Relaxed structures from a DFT study of an extra N atom in amorphous W2C

They can include metastable forms, forms that only their symmetry keeps from distorting, and reference structures, such as a clean host or a free molecule. Many lattices were held, and may come from another functional. Learned potentials proposed many of the starting structures, and made any amorphous part.

A cell of the glass with one added N atom (36 C, 1 N and 72 W atoms), relaxed in r2SCAN:
109
Lattice="11.0509 -0.2084 0.0398 -0.2085 11.1746 -0.0009 0.0384 0.0001 11.1869" pbc="T T T"
C 9.735 3.309 0.038
C 1.025 1.07 0.143
W 0.318 4.985 0.177
W 4.963 9.292 0.254
W 0.167 10.274 0.304
C 5.68 7.331 0.396
W 6.321 5.389 0.48
W 6.316 0.754 0.814
W 7.532 8.184 0.89
W 3.008 0.24 0.954
W 4.743 3.144 1.067
W 10.909 2.221 1.294
W 2.972 5.623 1.264
C 3.327 7.714 1.304
W 8.008 2.95 1.357
W 1.183 7.877 1.44
W 8.913 -0.143 1.456
W 8.708 5.681 1.746
C 10.637 6.401 1.755
C 4.747 10.63 1.802
C 1.58 10.018 1.953
C 4.977 5.032 2.057
W 2.585 2.66 2.332
W 9.552 8.376 2.337
C 6.212 2.373 2.369
W 5.167 7.096 2.382
C 9.206 1.852 2.594
W 0.83 4.949 2.719
W 3.438 9.261 2.766
W 6.41 9.839 2.874
N 0.98 1.713 3.035
W 4.688 1.02 3.082
C 9.862 10.191 3.086
W 6.651 4.515 3.259
W 7.398 1.428 3.706
W 3.797 4.494 3.691
C 8.47 5.507 3.812
W 0.57 9.364 3.827
W 2.155 0.325 3.901
W 10.355 0.834 3.927
W 7.35 7.326 3.899
W 9.402 3.597 4.021
W 10.462 6.407 4.124
W 2.402 6.848 4.058
W 1.093 3.062 4.699
W 8.713 9.815 4.827
C 5.741 1.528 4.942
C 0.979 5.224 4.875
W 4.709 8.471 4.892
C 6.726 9.112 4.867
C 0.839 7.818 5.157
W 3.801 2.198 5.308
C 9.604 0.316 5.732
W 5.395 5.997 5.718
C 2.023 1.133 5.807
W 6.427 3.328 5.769
C 4.497 4.101 5.796
W 5.823 10.841 5.794
C 8.784 3.569 5.936
W 8.234 5.612 5.885
C 3.42 6.985 5.871
W 2.637 4.951 6.167
C 4.037 9.871 6.265
W 10.172 7.906 6.36
W 0.318 10.928 6.431
W 10.191 2.101 6.507
W 2.279 8.756 6.459
W 10.782 4.762 6.625
W 7.254 8.178 6.728
W 3.528 0.404 7.259
W 1.622 2.485 7.408
C 5.561 7.408 7.538
W 8.566 10.923 7.483
C 0.455 9.221 7.555
C 6.711 10.086 7.795
C 6.302 3.147 7.889
W 4.238 3.339 7.95
W 8.35 3.548 7.919
W 6.334 1.049 8.025
W 3.676 6.734 8.025
W 6.33 5.362 8.151
C 9.403 1.63 8.373
W 8.949 6.558 8.419
W 4.817 9.413 8.354
W 0.68 7.373 8.567
W 1.691 5.018 8.701
C 2.279 1.049 8.914
W 9.917 9.306 9.04
W 1.777 10.056 9.015
W 10.663 3.234 9.213
W 0.15 0.892 9.252
C 10.6 5.562 9.473
W 6.313 7.469 9.618
W 4.262 0.794 9.817
C 6.494 0.936 10.017
W 6.347 3.096 10.014
W 4.194 5.06 10.039
C 8.308 8.159 9.964
W 7.333 10.17 10.009
C 4.246 2.905 10.14
C 3.456 9.895 10.241
W 8.648 1.571 10.298
W 8.607 4.75 10.342
W 2.967 7.804 10.323
W 2.188 2.632 10.484
C 0.913 8.398 10.527
C 9.37 10.796 10.584
C 2.243 4.825 10.718
W 10.021 7.25 10.944

A cell of the glass after its guest was taken out (36 C and 72 W atoms), relaxed in r2SCAN:
108
Lattice="11.0509 -0.2084 0.0398 -0.2085 11.1746 -0.0009 0.0384 0.0001 11.1869" pbc="T T T"
W 0.293 5.027 0.181
C 1.148 1.126 0.349
W 4.991 9.271 0.263
C 5.659 7.296 0.399
W 0.193 10.262 0.355
W 6.268 5.344 0.523
W 6.281 0.761 0.809
W 7.529 8.148 0.876
W 3.052 0.232 1.003
W 10.763 2.256 1.109
W 4.625 3.078 1.096
W 7.959 2.945 1.335
W 2.947 5.594 1.299
C 3.325 7.682 1.297
W 8.898 -0.141 1.51
W 1.182 7.86 1.457
W 8.71 5.669 1.737
C 10.628 6.392 1.767
C 4.764 10.63 1.843
C 1.635 9.983 1.981
W 2.139 2.433 2.146
C 4.914 4.952 2.1
W 9.553 8.361 2.343
C 6.186 2.357 2.367
W 5.152 7.044 2.405
C 9.274 1.867 2.574
W 0.814 4.829 2.741
W 3.476 9.213 2.745
W 6.447 9.841 2.853
C 9.918 10.221 3.04
W 4.715 1.046 3.147
W 6.646 4.501 3.271
W 7.444 1.457 3.679
W 3.733 4.298 3.694
C 8.476 5.487 3.8
W 0.581 9.405 3.794
W 2.126 0.443 3.859
W 10.55 0.853 3.862
W 7.382 7.324 3.897
W 9.433 3.576 4.018
W 10.481 6.391 4.103
W 2.425 6.812 4.076
W 1.216 3.07 4.773
C 6.737 9.128 4.838
W 8.713 9.89 4.767
C 0.96 5.24 4.894
W 4.721 8.457 4.877
C 5.826 1.533 4.981
C 0.844 7.843 5.116
W 3.885 2.153 5.413
C 9.735 0.344 5.679
W 5.388 5.993 5.661
C 2.057 1.16 5.811
W 6.489 3.349 5.77
C 4.533 4.09 5.787
W 5.797 10.831 5.804
C 8.836 3.592 5.947
W 8.248 5.625 5.876
C 3.418 6.966 5.873
W 2.637 4.915 6.158
W 10.175 7.939 6.321
C 4.034 9.842 6.271
W 2.28 8.738 6.445
W 0.37 10.943 6.424
W 10.214 2.123 6.512
W 10.787 4.803 6.646
W 7.243 8.209 6.701
W 3.483 0.356 7.276
W 1.619 2.487 7.449
W 8.581 10.941 7.425
C 5.569 7.391 7.515
C 0.46 9.238 7.533
C 6.723 10.095 7.784
C 6.286 3.153 7.908
W 8.337 3.515 7.92
W 6.345 1.065 8.021
W 4.225 3.407 7.951
W 3.685 6.72 8.016
W 6.339 5.36 8.133
C 9.431 1.62 8.382
W 8.945 6.611 8.37
W 4.823 9.402 8.353
W 0.667 7.395 8.549
W 1.668 5.043 8.707
C 2.257 1.045 8.938
W 9.919 9.338 9.037
W 1.755 10.058 9.048
W 10.638 3.271 9.238
W 0.14 0.918 9.383
C 10.579 5.598 9.463
W 6.31 7.45 9.614
W 4.256 0.775 9.815
C 6.474 0.941 10.012
W 6.307 3.097 10.032
C 8.303 8.173 9.966
W 7.342 10.183 10.01
C 4.236 2.903 10.15
W 4.184 5.067 10.066
C 3.474 9.888 10.247
W 8.604 1.572 10.28
W 8.544 4.849 10.31
W 2.971 7.803 10.325
W 2.208 2.678 10.43
C 0.93 8.404 10.545
C 9.375 10.797 10.614
C 2.231 4.892 10.717
W 10.031 7.279 10.935
C 9.651 3.432 11.189

A cell of the glass after its guest was taken out (36 C and 72 W atoms), relaxed in r2SCAN:
108
Lattice="11.0509 -0.2084 0.0398 -0.2085 11.1746 -0.0009 0.0384 0.0001 11.1869" pbc="T T T"
C 9.623 3.433 0.072
W 0.262 5.034 0.182
C 1.139 1.093 0.331
W 4.995 9.263 0.262
W 0.151 10.263 0.343
C 5.608 7.277 0.386
W 6.216 5.328 0.521
W 6.281 0.764 0.828
W 7.52 8.074 0.838
W 3.027 0.203 0.977
W 10.678 2.08 1.107
W 4.585 3.053 1.108
W 7.866 3.005 1.289
W 2.921 5.597 1.293
C 3.289 7.67 1.287
W 1.157 7.872 1.442
W 8.631 10.996 1.534
W 8.684 5.649 1.745
C 10.608 6.395 1.769
C 4.743 10.623 1.837
C 1.602 9.982 1.975
C 4.85 4.948 2.109
W 2.094 2.361 2.189
C 6.139 2.356 2.37
W 5.107 7.037 2.401
W 9.504 8.341 2.358
W 0.817 4.941 2.748
W 3.45 9.22 2.735
W 6.42 9.791 2.819
C 0.065 2.98 3.013
C 9.929 10.214 2.992
W 4.706 1.023 3.156
W 6.594 4.497 3.245
W 7.522 1.481 3.591
W 3.627 4.239 3.669
W 10.542 0.868 3.803
C 8.437 5.465 3.795
W 0.553 9.398 3.789
W 2.166 0.382 3.902
W 7.35 7.315 3.918
W 9.299 3.512 3.996
W 10.432 6.418 4.125
W 2.361 6.817 4.09
W 8.651 9.946 4.686
W 1.27 3.048 4.776
C 6.708 9.125 4.842
C 5.913 1.524 4.928
C 0.949 5.238 4.935
W 4.705 8.455 4.861
C 0.815 7.853 5.129
W 3.935 2.126 5.432
C 9.757 0.337 5.649
C 4.567 4.081 5.711
W 5.382 5.99 5.686
C 2.054 1.19 5.817
W 6.527 3.321 5.782
W 5.807 10.839 5.794
W 8.255 5.595 5.864
C 3.422 6.971 5.86
C 8.862 3.592 5.975
W 2.665 4.923 6.15
W 10.133 7.947 6.334
C 4.036 9.837 6.263
W 2.278 8.745 6.447
W 0.381 10.93 6.385
W 10.214 2.095 6.548
W 10.802 4.824 6.682
W 7.264 8.227 6.711
W 3.45 0.348 7.266
W 8.564 10.929 7.39
W 1.596 2.485 7.464
C 5.568 7.393 7.508
C 0.443 9.243 7.528
C 6.706 10.083 7.782
C 6.288 3.139 7.903
W 4.237 3.448 7.933
W 6.349 1.043 8.023
W 8.339 3.507 7.952
W 3.678 6.708 8.008
W 6.33 5.355 8.109
W 4.797 9.399 8.336
C 9.395 1.606 8.385
W 8.927 6.602 8.37
W 0.651 7.39 8.532
W 1.641 5.038 8.7
C 2.238 1.034 8.942
W 9.891 9.323 9.018
W 1.719 10.056 9.051
W 10.619 3.261 9.286
W 0.105 0.913 9.385
C 10.566 5.576 9.451
W 6.292 7.435 9.597
W 4.24 0.777 9.816
C 8.284 8.162 9.948
C 6.456 0.935 10.024
W 6.285 3.086 10.024
W 7.31 10.185 9.984
C 4.209 2.891 10.139
W 4.155 5.049 10.055
C 3.483 9.867 10.222
W 8.587 1.57 10.313
W 8.528 4.832 10.319
W 2.967 7.807 10.318
W 2.168 2.659 10.439
C 0.925 8.404 10.528
C 9.347 10.78 10.592
C 2.206 4.882 10.717
W 10.024 7.271 10.933

A cell of the glass after its guest was taken out (36 C and 72 W atoms), relaxed in r2SCAN:
108
Lattice="11.0509 -0.2084 0.0398 -0.2085 11.1746 -0.0009 0.0384 0.0001 11.1869" pbc="T T T"
W 0.336 5.303 0.095
C 5.013 7.092 0.149
W 5.066 9.282 0.246
C 9.673 3.858 0.265
C 1.17 1.142 0.357
W 0.207 10.258 0.364
W 6.334 5.365 0.59
W 7.455 7.918 0.749
W 6.302 0.745 0.82
W 3.043 0.238 1.01
W 10.706 2.276 1.02
W 4.653 3.11 1.092
W 7.954 2.924 1.276
W 2.87 5.468 1.401
W 1.2 7.897 1.428
W 8.926 -0.096 1.462
W 8.873 5.522 1.744
C 10.669 6.47 1.776
C 4.794 10.626 1.847
C 1.633 9.996 2.002
W 2.055 2.45 2.119
C 4.892 4.954 2.13
C 3.061 7.346 2.177
W 9.431 8.366 2.272
C 6.203 2.348 2.357
W 5.132 7.052 2.36
C 9.273 1.838 2.502
W 0.724 4.791 2.738
W 3.519 9.261 2.781
W 6.471 9.765 2.814
C 9.866 10.209 3.031
W 4.659 1.108 3.112
W 6.644 4.456 3.225
W 7.454 1.403 3.661
W 3.784 4.162 3.732
W 2.122 0.483 3.843
W 10.521 0.849 3.844
C 8.482 5.466 3.769
W 0.529 9.441 3.769
W 7.372 7.295 3.883
W 9.402 3.527 3.994
W 10.482 6.454 4.122
W 2.351 6.836 4.1
W 1.223 3.067 4.793
C 6.745 9.104 4.84
W 8.7 9.904 4.768
C 0.938 5.225 4.905
W 4.742 8.481 4.893
C 5.837 1.52 4.95
C 0.835 7.887 5.115
W 3.905 2.135 5.458
W 5.392 5.982 5.617
C 9.752 0.353 5.682
W 6.472 3.357 5.742
C 2.064 1.166 5.817
C 4.533 4.084 5.848
W 8.273 5.619 5.835
C 3.43 6.95 5.843
W 5.856 10.843 5.809
C 8.866 3.61 5.96
W 2.642 4.906 6.155
W 10.188 7.977 6.335
C 4.059 9.868 6.263
W 2.3 8.748 6.449
W 0.397 10.953 6.417
W 10.238 2.139 6.516
W 7.274 8.229 6.728
W 10.786 4.853 6.752
W 3.478 0.341 7.283
W 8.593 10.992 7.436
W 1.615 2.498 7.481
C 5.573 7.397 7.45
C 0.5 9.26 7.558
C 6.724 10.12 7.779
C 6.29 3.174 7.9
W 8.348 3.488 7.941
W 6.34 1.101 8.018
W 4.217 3.43 8.004
W 6.338 5.362 8.044
W 3.652 6.809 7.982
W 8.978 6.624 8.308
W 4.825 9.408 8.328
C 9.503 1.652 8.396
W 0.708 7.42 8.587
W 1.762 5.028 8.745
C 2.271 1.036 8.939
C 10.652 5.441 9.04
W 9.899 9.358 9.005
W 1.787 10.055 9.107
W 10.626 3.291 9.34
W 0.161 0.947 9.45
W 6.276 7.396 9.586
W 4.274 0.751 9.845
C 8.273 8.153 9.903
W 7.299 10.158 9.936
C 6.431 0.963 10.01
W 6.361 3.152 10.034
W 4.284 5.156 10.136
W 8.561 1.473 10.2
C 4.288 2.935 10.156
W 8.53 4.966 10.252
W 3.085 7.705 10.347
C 3.521 9.814 10.26
W 2.249 2.659 10.424
C 1 8.42 10.53
C 9.369 10.765 10.614
C 2.305 4.852 10.72
W 10.024 7.348 10.931

A cell of the glass with one added N atom (36 C, 1 N and 72 W atoms), relaxed in r2SCAN:
109
Lattice="11.0509 -0.2084 0.0398 -0.2085 11.1746 -0.0009 0.0384 0.0001 11.1869" pbc="T T T"
W 0.29 5.288 0.124
W 4.98 9.202 0.334
C 1.13 1.101 0.399
C 9.685 3.817 0.422
C 5.63 7.245 0.436
W 0.117 10.28 0.426
W 6.282 5.344 0.653
W 7.516 8.061 0.836
W 6.246 0.728 0.893
W 2.993 0.233 1.054
W 10.57 2.049 1.077
W 4.572 3.04 1.176
W 2.91 5.66 1.196
W 7.859 2.961 1.306
C 3.32 7.721 1.304
W 8.85 -0.166 1.528
W 1.16 7.898 1.455
W 8.741 5.538 1.797
C 10.603 6.452 1.823
C 4.723 10.565 1.862
C 1.575 9.984 2.009
C 4.805 4.955 2.104
W 2.01 2.308 2.259
C 6.086 2.329 2.434
W 5.07 7.038 2.443
W 9.453 8.331 2.417
W 0.689 4.905 2.677
W 3.401 9.236 2.799
W 6.384 9.755 2.903
C -0.023 2.979 3.008
C 9.897 10.221 3.028
W 4.695 0.896 3.224
W 6.482 4.467 3.374
W 3.423 4.411 3.536
W 7.483 1.438 3.631
C 8.388 5.449 3.828
W 0.533 9.442 3.814
W 10.487 0.88 3.851
W 2.178 0.396 3.998
W 9.223 3.496 4.037
W 7.351 7.307 3.952
W 2.352 6.802 4.071
W 10.46 6.398 4.163
W 8.615 9.958 4.717
W 1.22 3.069 4.795
C 5.831 1.503 4.939
C 1.03 5.226 4.943
W 4.689 8.491 4.907
C 6.702 9.099 4.928
C 4.844 4.141 5.065
C 0.799 7.86 5.123
W 3.911 2.272 5.473
W 5.376 6.055 5.619
C 9.719 0.338 5.694
C 2.006 1.273 5.848
W 6.578 3.221 5.801
C 3.404 6.97 5.841
W 5.85 10.851 5.841
W 8.281 5.601 5.904
C 8.852 3.629 6.045
W 2.763 4.867 6.201
C 4.063 9.868 6.308
W 10.159 7.933 6.369
W 2.244 8.77 6.419
W 0.339 10.925 6.413
W 10.163 2.107 6.574
W 10.825 4.813 6.747
W 7.327 8.265 6.784
W 3.367 0.328 7.195
W 1.502 2.488 7.495
C 5.596 7.433 7.516
W 8.558 10.954 7.459
C 0.455 9.23 7.558
C 6.694 10.093 7.837
C 6.275 3.114 7.926
C 3.946 4.972 7.995
W 6.176 5.294 8.038
W 3.631 6.982 7.976
W 6.316 1.04 8.109
W 4.218 2.994 8.118
W 8.314 3.499 8.052
C 9.41 1.64 8.445
W 8.956 6.552 8.382
W 4.763 9.446 8.386
W 0.66 7.371 8.576
W 1.729 4.968 8.729
C 2.251 1.031 8.941
C 10.651 5.329 8.918
W 9.85 9.302 9.023
W 1.687 10.068 9.066
W 0.087 0.89 9.459
W 10.574 3.239 9.457
W 6.247 7.358 9.61
W 4.195 0.681 9.904
C 8.239 8.138 9.946
W 7.253 10.143 9.989
C 6.361 0.934 10.092
W 6.335 3.163 10.094
W 4.26 5.104 10.123
W 8.498 1.447 10.293
C 4.228 2.903 10.255
W 8.505 4.87 10.304
C 3.451 9.845 10.26
W 2.928 7.835 10.357
W 2.146 2.571 10.483
C 0.866 8.457 10.535
C 9.33 10.733 10.609
N 2.222 4.674 10.705
W 9.996 7.335 11.007

A cell of the glass after its guest was taken out (36 C and 72 W atoms), relaxed in r2SCAN:
108
Lattice="11.0509 -0.2084 0.0398 -0.2085 11.1746 -0.0009 0.0384 0.0001 11.1869" pbc="T T T"
W 0.289 5.328 0.137
C 4.992 7.104 0.141
W 5.046 9.292 0.258
C 1.114 1.124 0.353
C 9.652 3.836 0.367
W 0.136 10.274 0.395
W 6.244 5.356 0.604
W 7.415 7.907 0.803
W 6.277 0.773 0.892
W 2.954 0.192 1.008
W 10.559 2.091 1.058
W 4.524 3.091 1.125
W 7.856 2.981 1.287
W 2.788 5.487 1.266
W 8.871 -0.12 1.538
W 1.129 7.903 1.47
W 8.753 5.517 1.825
C 10.57 6.483 1.841
C 4.743 10.62 1.852
C 1.565 9.972 2.027
C 4.779 4.962 2.125
C 3.012 7.345 2.108
W 1.967 2.31 2.184
W 5.072 7.061 2.327
C 6.113 2.384 2.394
W 9.37 8.345 2.356
W 0.603 4.889 2.7
W 3.455 9.267 2.772
W 6.41 9.738 2.822
C -0.029 2.954 3.008
C 9.876 10.205 3.025
W 4.615 1.073 3.119
W 6.47 4.481 3.352
W 3.431 4.137 3.541
W 7.481 1.456 3.623
W 10.494 0.868 3.84
C 8.378 5.451 3.845
W 0.502 9.429 3.818
W 2.156 0.393 3.946
W 7.306 7.299 3.949
W 9.206 3.475 4.03
W 2.309 6.834 4.078
W 10.444 6.461 4.193
W 8.616 9.979 4.71
W 1.204 3.06 4.797
C 5.794 1.508 4.87
C 1.021 5.215 4.934
W 4.713 8.526 4.894
C 6.703 9.147 4.871
C 4.906 4.155 5.062
C 0.805 7.874 5.159
W 3.914 2.243 5.474
W 5.42 6.071 5.632
C 9.778 0.331 5.695
C 2.067 1.222 5.838
W 6.584 3.184 5.812
C 3.442 6.968 5.805
W 5.874 10.907 5.844
W 8.304 5.6 5.918
C 8.901 3.648 6.057
W 2.815 4.868 6.165
C 4.071 9.911 6.264
W 10.164 7.978 6.418
W 2.283 8.772 6.428
W 0.399 10.936 6.429
W 10.181 2.106 6.578
W 7.304 8.225 6.721
W 10.9 4.823 6.785
W 3.436 0.344 7.277
W 1.546 2.472 7.487
C 5.601 7.415 7.522
W 8.62 10.931 7.453
C 0.513 9.252 7.601
C 6.754 10.076 7.807
C 6.309 3.113 7.944
C 3.95 5.003 7.983
W 3.596 7.02 7.984
W 6.379 1.03 8.102
W 4.249 3.032 8.099
W 8.34 3.532 8.062
W 6.165 5.289 8.061
W 4.826 9.448 8.333
W 8.997 6.559 8.379
C 9.432 1.666 8.452
W 1.796 4.95 8.683
W 0.722 7.409 8.653
C 2.237 1.027 8.979
C 10.751 5.391 8.974
W 9.874 9.311 9.053
W 1.738 10.06 9.152
W 0.101 0.937 9.459
W 10.607 3.302 9.483
W 6.276 7.357 9.605
W 4.224 0.684 9.9
C 8.244 8.122 9.945
W 7.28 10.144 9.965
C 6.384 0.93 10.09
W 6.323 3.132 10.107
W 4.183 5.139 10.14
C 4.212 2.926 10.211
W 8.524 1.454 10.284
W 8.448 4.93 10.337
C 3.498 9.787 10.272
W 3.027 7.698 10.405
W 2.176 2.644 10.46
C 0.934 8.429 10.565
C 9.343 10.743 10.632
W 9.996 7.349 11.012

A cell of the glass after its guest was taken out (36 C and 72 W atoms), relaxed in r2SCAN:
108
Lattice="11.0509 -0.2084 0.0398 -0.2085 11.1746 -0.0009 0.0384 0.0001 11.1869" pbc="T T T"
W 0.281 5.298 0.113
C 4.967 7.082 0.14
W 5.064 9.275 0.235
C 1.137 1.112 0.3
C 9.691 3.801 0.359
W 0.16 10.277 0.354
W 6.288 5.36 0.609
W 6.282 0.77 0.84
W 7.438 7.901 0.755
W 3.004 0.21 0.993
W 10.568 2.031 1.041
W 4.613 3.086 1.132
W 7.875 2.977 1.24
W 2.839 5.523 1.367
W 1.173 7.887 1.405
W 8.898 -0.127 1.491
W 8.79 5.509 1.787
C 10.609 6.483 1.795
C 4.76 10.616 1.818
C 1.59 9.96 1.961
C 4.815 4.971 2.133
W 1.992 2.257 2.176
C 3.038 7.371 2.168
W 5.113 7.076 2.33
W 9.401 8.35 2.306
C 6.152 2.361 2.386
W 0.673 4.908 2.714
W 3.463 9.283 2.759
W 6.414 9.754 2.808
C 0.007 2.955 2.974
C 9.889 10.205 3.004
W 4.673 1.031 3.159
W 6.515 4.45 3.296
W 3.49 4.041 3.528
W 7.516 1.445 3.605
W 10.516 0.864 3.812
C 8.407 5.453 3.798
W 0.534 9.447 3.776
W 7.347 7.307 3.896
W 2.197 0.41 3.982
W 9.237 3.467 3.999
W 2.3 6.865 4.097
W 10.444 6.472 4.154
W 8.634 9.974 4.692
W 1.24 3.069 4.784
C 6.724 9.113 4.847
C 5.882 1.513 4.898
W 4.732 8.489 4.886
C 0.987 5.231 4.957
C 4.908 4.132 5.085
C 0.809 7.897 5.131
W 3.978 2.233 5.502
W 5.407 6.037 5.633
C 9.788 0.335 5.677
C 2.065 1.26 5.846
W 6.654 3.242 5.774
C 3.436 6.949 5.814
W 5.868 10.865 5.806
W 8.305 5.621 5.86
C 8.942 3.668 6.025
W 2.769 4.864 6.096
C 4.07 9.867 6.262
W 10.17 7.972 6.376
W 2.302 8.736 6.45
W 0.399 10.936 6.406
W 10.215 2.123 6.545
W 7.291 8.25 6.729
W 10.835 4.879 6.781
W 3.444 0.344 7.241
W 8.585 10.968 7.422
W 1.591 2.522 7.489
C 5.582 7.403 7.468
C 0.495 9.261 7.559
C 6.712 10.113 7.788
C 6.276 3.164 7.907
W 6.316 1.09 8.031
W 8.346 3.499 8.024
W 6.294 5.34 8.011
W 3.657 6.763 7.953
W 4.222 3.396 8.065
W 8.964 6.599 8.345
W 4.801 9.39 8.306
C 9.456 1.645 8.4
W 0.712 7.416 8.585
W 1.749 5.022 8.714
C 2.253 1.038 8.925
C 10.642 5.422 9.025
W 9.861 9.328 8.998
W 1.742 10.057 9.102
W 0.122 0.935 9.418
W 10.603 3.277 9.395
W 6.253 7.353 9.581
W 4.221 0.69 9.831
C 8.241 8.144 9.906
W 7.271 10.152 9.927
C 6.376 0.951 10.028
C 4.254 2.906 10.147
W 6.349 3.155 10.064
W 4.248 5.123 10.145
W 8.518 1.448 10.212
C 3.533 9.771 10.2
W 8.53 4.936 10.289
W 3.08 7.704 10.307
W 2.213 2.635 10.445
C 0.985 8.415 10.505
C 9.346 10.738 10.592
C 2.248 4.829 10.714
W 10.008 7.346 10.957

A cell of the glass after its guest was taken out (36 C and 72 W atoms), relaxed in r2SCAN:
108
Lattice="11.0509 -0.2084 0.0398 -0.2085 11.1746 -0.0009 0.0384 0.0001 11.1869" pbc="T T T"
W 0.27 5.307 0.116
C 1.148 1.118 0.329
W 5 9.217 0.302
C 9.714 3.81 0.41
C 5.58 7.21 0.371
W 0.139 10.295 0.396
W 6.295 5.307 0.597
W 6.263 0.74 0.845
W 7.511 8.017 0.815
W 3.024 0.224 0.995
W 10.559 2.001 1.056
W 4.604 3.03 1.115
W 7.889 2.962 1.258
W 2.89 5.645 1.262
C 3.309 7.713 1.27
W 1.165 7.907 1.437
W 8.875 -0.167 1.502
W 8.747 5.539 1.771
C 10.61 6.47 1.826
C 4.729 10.591 1.846
C 1.6 9.998 1.98
C 4.828 4.952 2.072
W 1.992 2.305 2.183
C 6.137 2.353 2.388
W 5.09 7.033 2.395
W 9.454 8.339 2.408
W 0.762 4.978 2.707
W 3.422 9.219 2.761
W 6.391 9.761 2.853
C 0.008 3.012 2.957
C 9.924 10.219 3.01
W 4.686 0.99 3.162
W 6.52 4.461 3.33
W 3.495 4.242 3.507
W 7.506 1.439 3.595
W 10.514 0.887 3.807
C 8.397 5.443 3.804
W 0.572 9.44 3.807
W 2.175 0.433 3.933
W 7.348 7.311 3.927
W 9.265 3.5 4.021
W 2.347 6.829 4.091
W 10.445 6.423 4.164
W 8.625 9.977 4.691
W 1.23 3.083 4.765
C 5.866 1.505 4.899
W 4.7 8.452 4.897
C 6.703 9.111 4.878
C 1.009 5.234 4.968
C 4.862 4.136 5.1
C 0.819 7.852 5.127
W 3.947 2.235 5.467
C 9.765 0.335 5.674
W 5.406 6.027 5.68
C 2.04 1.252 5.821
W 6.612 3.228 5.784
W 5.821 10.854 5.805
W 8.285 5.599 5.88
C 3.413 6.942 5.86
C 8.883 3.625 6.029
W 2.758 4.852 6.125
C 4.038 9.847 6.271
W 10.173 7.946 6.361
W 0.376 10.917 6.377
W 10.208 2.107 6.548
W 2.27 8.732 6.46
W 7.305 8.286 6.749
W 10.804 4.845 6.75
W 3.423 0.355 7.223
W 8.561 10.965 7.43
W 1.57 2.505 7.469
C 5.596 7.407 7.502
C 0.457 9.245 7.557
C 6.68 10.105 7.8
C 6.27 3.146 7.901
W 6.307 1.063 8.033
W 8.335 3.461 8.026
W 3.705 6.703 7.982
W 4.216 3.288 8.055
W 6.307 5.33 8.058
W 4.754 9.381 8.334
C 9.454 1.633 8.414
W 8.961 6.589 8.37
W 0.671 7.393 8.576
W 1.744 5.012 8.704
C 2.237 1.036 8.923
C 10.633 5.362 8.953
W 9.86 9.319 9.017
W 1.723 10.067 9.06
W 0.113 0.919 9.439
W 10.609 3.255 9.401
W 6.268 7.388 9.586
W 4.213 0.71 9.825
C 8.254 8.153 9.931
C 6.377 0.911 10.033
W 7.259 10.142 9.953
W 6.332 3.107 10.064
W 4.214 5.073 10.078
W 8.515 1.455 10.245
C 4.243 2.881 10.154
C 3.5 9.821 10.206
W 8.542 4.872 10.268
W 2.974 7.785 10.318
W 2.197 2.628 10.441
C 0.915 8.445 10.521
C 9.332 10.741 10.588
C 2.235 4.83 10.702
W 10.004 7.352 10.994

A cell of the glass after its guest was taken out (36 C and 72 W atoms), relaxed in r2SCAN:
108
Lattice="11.0509 -0.2084 0.0398 -0.2085 11.1746 -0.0009 0.0384 0.0001 11.1869" pbc="T T T"
W 0.318 5.217 0.246
C 4.817 7.041 0.152
W 5.033 9.259 0.246
C 1.106 1.099 0.329
C 9.623 3.791 0.387
W 0.14 10.252 0.374
W 6.223 5.378 0.612
W 7.458 7.897 0.793
W 6.281 0.755 0.901
W 2.971 0.181 0.999
W 10.581 2.086 1.058
W 4.545 3.08 1.137
W 2.934 5.577 1.122
W 7.824 2.998 1.291
W 1.162 7.879 1.434
W 8.863 -0.141 1.535
W 8.777 5.519 1.811
C 10.605 6.474 1.834
C 4.746 10.597 1.841
C 1.571 9.96 2.001
C 4.778 4.969 2.139
W 1.951 2.291 2.18
C 3.005 7.342 2.208
W 9.4 8.335 2.325
C 6.109 2.37 2.405
W 5.079 7.079 2.36
W 0.679 4.885 2.747
W 3.45 9.283 2.793
W 6.42 9.711 2.794
C -0.028 2.971 3.032
C 9.881 10.207 3.009
W 4.609 1.057 3.12
W 6.48 4.49 3.349
W 3.41 4.081 3.48
W 7.481 1.445 3.631
W 10.505 0.872 3.827
C 8.388 5.455 3.833
W 0.497 9.431 3.795
W 7.322 7.3 3.95
W 2.155 0.382 3.953
W 9.202 3.476 4.033
W 2.269 6.851 4.115
W 10.431 6.433 4.198
W 8.615 9.991 4.686
W 1.197 3.08 4.825
C 5.809 1.521 4.878
W 4.729 8.522 4.904
C 6.71 9.156 4.854
C 4.869 4.167 5.046
C 0.988 5.225 5.036
C 0.78 7.895 5.148
W 3.921 2.244 5.454
W 5.435 6.067 5.636
C 9.778 0.341 5.684
C 2.075 1.23 5.84
W 6.57 3.225 5.807
C 3.444 6.971 5.797
W 5.86 10.91 5.827
W 8.306 5.604 5.915
C 8.918 3.659 6.061
W 2.849 4.859 6.117
C 4.068 9.909 6.27
W 10.146 7.974 6.409
W 2.274 8.789 6.411
W 0.395 10.955 6.42
W 10.183 2.113 6.59
W 7.287 8.232 6.715
W 10.916 4.877 6.858
W 3.444 0.353 7.279
W 8.618 10.926 7.433
W 1.551 2.481 7.497
C 5.603 7.415 7.531
C 0.498 9.27 7.572
C 6.753 10.077 7.795
C 6.321 3.098 7.93
W 3.591 7.008 7.949
C 3.91 4.991 7.952
W 6.386 1.015 8.101
W 4.26 3.029 8.091
W 8.347 3.55 8.059
W 6.168 5.284 8.055
W 4.833 9.437 8.329
W 8.943 6.587 8.364
C 9.415 1.669 8.454
W 0.706 7.414 8.586
W 1.745 4.994 8.742
C 2.238 1.023 8.974
W 9.878 9.312 9.05
W 1.73 10.057 9.134
C 10.655 5.545 9.339
W 0.09 0.94 9.435
W 10.611 3.319 9.505
W 6.229 7.346 9.638
W 4.244 0.69 9.897
C 8.241 8.119 9.936
W 7.285 10.147 9.967
C 6.403 0.936 10.095
W 6.335 3.121 10.098
W 4.222 5.105 10.092
C 4.219 2.916 10.202
W 8.536 1.474 10.309
W 8.485 4.917 10.324
W 3.016 7.731 10.341
C 3.496 9.804 10.263
W 2.184 2.625 10.471
C 0.943 8.431 10.534
C 9.34 10.741 10.628
W 10.027 7.288 10.957
